{"formula": "KNaCdSnS4", "sg": "No. 82", "case": "(100) slab, film thickness 17.4 Å", "xc": "SCAN+rVV10", "CBM depth below vacuum [eV]": 3.98}
{"formula": "SrGe2As2", "case": "two-dimensional (2D) nanosheet", "xc": "mBEEF", "CBM depth below vacuum [eV]": 3.95}
{"formula": "NaTmS2O8", "sg": "P21/m", "case": "(010) surface, 10.3 Å film", "xc": "HSE06", "CBM depth below vacuum [eV]": 4.05}
{"formula": "MgBe2P2 (magnesium beryllium phosphide)", "sg": "No. 164", "case": "(10-11) slab, film thickness 14.0 Å", "xc": "HSEsol", "CBM depth below vacuum [eV]": 3.02}
{"formula": "SrTiF6 (strontium titanium fluoride)", "sg": "No. 166", "case": "(11-20) slab, film thickness 10.7 Å", "xc": "PBEsol", "CBM depth below vacuum [eV]": 5.06}
{"formula": "Pb3Zn2S2Te3", "sg": "No. 8", "case": "(010) slab, film thickness 4.1 Å", "xc": "HSE06", "CBM depth below vacuum [eV]": 3.22}
{"formula": "AgCdGaTe3", "sg": "Cm", "case": "(010) surface, 8.9 Å film", "xc": "WC", "CBM depth below vacuum [eV]": 3.65}
{"formula": "InGa3PAs3", "sg": "P1", "case": "(010) surface, 4.0 Å film", "xc": "LDA", "CBM depth below vacuum [eV]": 3.88}
{"formula": "KNaZnSe2 (potassium sodium zinc selenide)", "sg": "No. 15", "case": "(001) slab, film thickness 5.4 Å", "xc": "HSE12s", "CBM depth below vacuum [eV]": 2.33}
{"formula": "InGa5TeSe5", "sg": "No. 8", "case": "two-dimensional (2D) nanosheet, 1 ML", "xc": "HSE12s", "remark": "doubtful", "CBM depth below vacuum [eV]": 3.57}
{"formula": "Bi4Sb2SeTe8", "case": "sheet", "xc": "MS1", "CBM depth below vacuum [eV]": 4.48}
{"formula": "TiCl2 (titanium chloride)", "case": "vanadium on the Ti site in a sheet, sublattice concentration 1/12", "xc": "HSE06", "remark": "doubtful", "CBM depth below vacuum [eV]": 4.07}
{"formula": "Zr3Se4Te2", "case": "neutral Se vacancy (site 2 of 2) in a sheet, 27-site supercell", "xc": "HSE06", "remark": "doubtful", "CBM depth below vacuum [eV]": 4.64}
{"formula": "CuSe2Cl", "sg": "No. 14", "case": "two-dimensional (2D) nanosheet, 1 ML", "xc": "HSE06+D3(BJ)", "CBM depth below vacuum [eV]": 4.55}
{"formula": "K4MgCdSn2 intermetallic", "sg": "No. 187", "case": "(11-20) slab, film thickness 13.0 Å", "xc": "r²SCAN", "CBM depth below vacuum [eV]": 2.78}
{"formula": "Ge6SnSe8", "case": "neutral Sn-on-Se antisite (next to 2 Ge and 1 Sn) in a sheet, 30-atom cell", "xc": "GAM", "CBM depth below vacuum [eV]": 4.28}